When the (100) surface of Ru2Ir2Si3P (space group P21/c) is calculated with r2SCAN, the surface energy is 1.52 J/m2.

When a (001) slab of AlThF7 (space group P2_12_12_1, No. 19) is calculated with r2SCAN, the surface energy is 0.65 J/m2.

When a (20-21) slab of Sc2PN (space group P6_3/mmc, No. 194) is calculated with r2SCAN, the surface energy is 1.32 J/m2.

We ran r2SCAN on a (110) slab of LaBiAl2O6 (space group Cmc2_1, No. 36) and found that its surface energy is 1.49 J/m2.

We ran r²SCAN+D4 on a (10-1) slab of Sc4Se3SCl4 (space group P2_1/m, No. 11) and found that its surface energy is 0.21 J/m2.

We ran r²SCAN+rVV10 on a (201) slab of KNa2SbSe3 (space group P2_13, No. 198) and found that its surface energy is 0.38 J/m2.

When the (302) surface of MgMo9Zn7Al18Ge (space group P1) is calculated with r2SCAN, the surface energy is 1.74 J/m2.

When a (021) slab of ordered Cu2Te2.5Se0.5 (space group Pmmn, No. 59) is calculated with r2SCAN, the surface energy is 0.28 J/m2.

We ran r2SCAN on a (02-21) slab of Nb3GaSi5 (space group P3_121, No. 152) and found that its surface energy is 2.06 J/m2.

We ran r²SCAN+U on the (101) surface of BaCaFe2O5 (space group P4/mmm) (another cut) (remark: may be polar) and found that its surface energy is 1.34 J/m2.

When a (20-23) slab of ZrWGe4 (space group P6_422, No. 181) is calculated with r2SCAN, the surface energy is 1.33 J/m2.

We ran r2SCAN on a (113) slab of Ca3LaFe8As8 (space group P4/mmm, No. 123) and found that its surface energy is 0.68 J/m2.

We ran r2SCAN on the (100) surface of Mo2GaB2 (space group P4/mbm) and found that its surface energy is 2.22 J/m2.

We ran r2SCAN on the (013) surface of In2O3 (space group Pnma) (remark: perhaps lowered by a distortion) and found that its surface energy is 0.87 J/m2.

We ran r²SCAN+rVV10 on the (103) surface of Lu2Pd (space group I4/mmm) and found that its surface energy is 1.25 J/m2.

When a (111) slab of L12 MgPt3 is calculated with r²SCAN+rVV10, the surface energy is 1.94 J/m2.

We ran r2SCAN on the (101) surface of CaAg5Al7 (space group Imm2) and found that its surface energy is 0.91 J/m2.

We ran PBEsol on the (10-10) surface of AuMoN2 (space group P63/mmc) and found that its surface energy is 2.12 J/m2.

We ran r2SCAN on a (100) slab of ZrPt2Cu (space group Pmmn, No. 59) and found that its surface energy is 1.72 J/m2.

We ran r2SCAN on a (100) slab of SrLa2Se4 (space group I-42d, No. 122) and found that its surface energy is 0.63 J/m2.

When a (0001) slab of CaNi4O8 (space group R-3m, No. 166) is calculated with r²SCAN+U, the surface energy is 0.95 J/m2.

We ran r2SCAN on a (001) slab of Ti3Mo2Tc2 (space group I4/mmm, No. 139) and found that its surface energy is 2.45 J/m2.

When a (11-20) slab of Hf2Ru5Ga2 (space group P3m1, No. 156) is calculated with r2SCAN, the surface energy is 2.19 J/m2.

We ran r2SCAN on a (001) slab of Mg2ZrO4 (space group P4_122, No. 91) and found that its surface energy is 1.33 J/m2.